DFT results

With optB88-vdW//rev-vdW-DF2, we obtain for the loss of one B atom from adsorbed BOH to the Mo(111) surface, leaving OH* and B* (remark: the same calculation in rev-vdW-DF2 missed its lab check) a forward barrier E_a,fwd, referenced to the adsorbed reactant of 0.66 eV.
With optB88-vdW//rev-vdW-DF2, we obtain for the CNH2* → CNH* + H* step on the Al-terminated γ-TiAl(110) slab (remark: the same calculation in rev-vdW-DF2 missed its lab check) a forward barrier E_a,fwd, referenced to the adsorbed reactant of 1.21 eV.
Calculations on CH3CO* dissociation into CH3* and CO* on Ir(111) with RPBE//rev-vdW-DF2 yield a forward barrier E_a,fwd, referenced to the adsorbed reactant of 1.35 eV.
Calculations on the reaction Ru(EtCp)(dmpd)* → Ru(EtCp)* + dmpd* on Ru(10-11) (dmpd: 2,4-dimethylpentadienyl) with r2SCAN+rVV10//rev-vdW-DF2 (remark: the same calculation in rev-vdW-DF2 missed its lab check; the path may rise further; only an estimate, as no saddle converged) yield a forward barrier E_a,fwd, referenced to the adsorbed reactant of 0.44 eV and an energy of the activated complex relative to the reactant in the gas phase of -1.85 eV.
Calculations on the reaction Mo(N(CH3)2)2(NH)* → Mo(HN(CH3)2)(N(CH3)2)N* on Mo/N-terminated β-Mo2N(001) with rev-vdW-DF2 (remark: this method missed its lab check) yield a forward barrier E_a,fwd, referenced to the adsorbed reactant of 1.51 eV.
With optB88-vdW//rev-vdW-DF2, we obtain for COOH* → CO2* + H* on Co/Si-terminated CoSi(100) (remark: the same calculation in rev-vdW-DF2 missed its lab check) a forward barrier E_a,fwd, referenced to the adsorbed reactant of 1.23 eV.
Calculations on AlH2(CH3O)* → AlH2* + CH3O* on Al-terminated Al3Ta(110) with r2SCAN+rVV10//rev-vdW-DF2 (remark: the same calculation in rev-vdW-DF2 missed its lab check; the top lies below the separated reactants or products) yield a forward barrier E_a,fwd, referenced to the adsorbed reactant of 0.53 eV and an energy of the activated complex relative to the reactant in the gas phase of -2.24 eV.
Calculations on decomposition of adsorbed Rh(CH2CHCH2)2 to adsorbed Rh(CH2CHCH2) and adsorbed CH2CHCH2 on Al/Rh-terminated RhAl(110) with RPBE//rev-vdW-DF2 yield a forward barrier E_a,fwd, referenced to the adsorbed reactant of 0.38 eV.
With RPBE//rev-vdW-DF2, we obtain for CH3I_ads → CH3_ads + I_ads on silicon-terminated Mo3Si(110) a forward barrier E_a,fwd, referenced to the adsorbed reactant of 0.88 eV and an energy of the activated complex relative to the reactant in the gas phase of 0.74 eV.
With r2SCAN+rVV10//rev-vdW-DF2, we obtain for decomposition of adsorbed Ti(NH2)I3 to adsorbed TiI3 and adsorbed NH2 on N/Ti-terminated TiN(100) (remark: the same calculation in rev-vdW-DF2 missed its lab check) a forward barrier E_a,fwd, referenced to the adsorbed reactant of 1.63 eV.
With rev-vdW-DF2, we obtain for the reaction SiH2N(CH3)2* → N(CH3)2* + SiH2* on W(110) (remark: this method missed its lab check) a forward barrier E_a,fwd, referenced to the adsorbed reactant of 0.36 eV.
With rev-vdW-DF2, we obtain for the surface reaction cyclo[C(CH)CCHCHCH](ads) → CHCCHCHCHC(ads) on IrSi(011) with Si termination (b < a < c setting) (remark: this method missed its lab check; a much lower path may exist) a forward barrier E_a,fwd, referenced to the adsorbed reactant of 1.55 eV.
Calculations on the reaction CH3NHCH* → CH3NHC* + H* on Ni-terminated δ-Ni2Si(100) (axes b < a < c) with RPBE//rev-vdW-DF2 yield a forward barrier E_a,fwd, referenced to the adsorbed reactant of 0.71 eV.
With optB88-vdW//rev-vdW-DF2, we obtain for the loss of one Cl atom from adsorbed RhCl(CO)2 to the Rh(111) surface, leaving Rh(CO)2* and Cl*, at a CO precoverage of 7.9 per nm² (A = 1.01 nm²) (remark: the same calculation in rev-vdW-DF2 missed its lab check on clean surfaces' barriers; an adsorbed state may be short-lived; the barrier may be too high, as the path starts above the reactants' lowest state; the layer rearranges into a higher form than its reference, and a lower one may exist) a forward barrier E_a,fwd, referenced to the adsorbed reactant of 0.36 eV.
Calculations on loss of one Br atom from adsorbed MoOBr3 to the surface, forming MoOBr2* and Br*, on Si-terminated MoSi2(112) in the tetragonal phase with optB88-vdW//rev-vdW-DF2 (remark: the same calculation in rev-vdW-DF2 missed its lab check) yield a forward barrier E_a,fwd, referenced to the adsorbed reactant of 0.27 eV.
Calculations on CH3CH(CH2)NC(CH3)NC(CH2)CH2* dissociation into CH3C(N)NC(CH2)CH2* and CH3CHCH2* on Cu(111) with r2SCAN+rVV10//rev-vdW-DF2 (remark: the same calculation in rev-vdW-DF2 missed its lab check) yield a forward barrier E_a,fwd, referenced to the adsorbed reactant of 1.28 eV.
Calculations on the reaction Co(PF3)2* → Co(PF3)* + PF3* on Si-terminated CoSi2(111) with r2SCAN+rVV10//rev-vdW-DF2 (remark: the same calculation in rev-vdW-DF2 missed its lab check) yield a forward barrier E_a,fwd, referenced to the adsorbed reactant of 0.88 eV.
Calculations on SiCl2N(CH3)2* → N(CH3)2* + SiCl2* on Si-terminated NiSi2(111) with RPBE//rev-vdW-DF2 yield a forward barrier E_a,fwd, referenced to the adsorbed reactant of 0.80 eV.
Calculations on the reaction Sc(cyclo[CCHCHCHCH])* → Sc* + cyclo[CCHCHCHCH]* on Al/Sc-terminated Al3Sc(111) precovered with 13.8 Al per nm² (A = 1.16 nm²) with optB88-vdW//rev-vdW-DF2 (remark: the same calculation in rev-vdW-DF2 missed its lab check on clean surfaces' barriers; the surface itself rearranges; DFT didn't follow the whole path) yield a forward barrier E_a,fwd, referenced to the adsorbed reactant of 2.49 eV.
With RPBE//rev-vdW-DF2, we obtain for the reaction CH3CNCH2* → CH2CNCH2* + H* on Ni/Si-terminated NiSi(111) a forward barrier E_a,fwd, referenced to the adsorbed reactant of 1.20 eV.
Calculations on the reaction Ir(acac)2* → Ir(acac)* + acac* on Al/Ir-terminated IrAl(110) (acac: acetylacetonate) with r2SCAN+rVV10//rev-vdW-DF2 (remark: the same calculation in rev-vdW-DF2 missed its lab check; DFT didn't follow the whole path) yield a forward barrier E_a,fwd, referenced to the adsorbed reactant of 1.72 eV.
Calculations on dissociation of adsorbed CoCl into adsorbed Co and adsorbed Cl on Al/Co-terminated CoAl(110) with r2SCAN+rVV10//rev-vdW-DF2 (remark: the same calculation in rev-vdW-DF2 missed its lab check; the energy of spin polarization is rev-vdW-DF2's; the program warned about an electronic state; the slab's lower magnetic state isn't used) yield a forward barrier E_a,fwd, referenced to the adsorbed reactant of 0.41 eV.
With optB88-vdW//rev-vdW-DF2, we obtain for SiH3I* → SiH2I* + H* on Ru/Si-terminated RuSi(110) with the CsCl structure (remark: the same calculation in rev-vdW-DF2 missed its lab check; a pose with a barely broken bond is lower; it probably has a faster way to split) a forward barrier E_a,fwd, referenced to the adsorbed reactant of 0.29 eV.
With r2SCAN+rVV10//rev-vdW-DF2, we obtain for the H-loss step C2H5* → CH3CH* + H* on the ScSi(010) slab (Sc/Si-terminated, bulk cell edges c < a < b) (remark: the same calculation in rev-vdW-DF2 missed its lab check) a forward barrier E_a,fwd, referenced to the adsorbed reactant of 1.79 eV.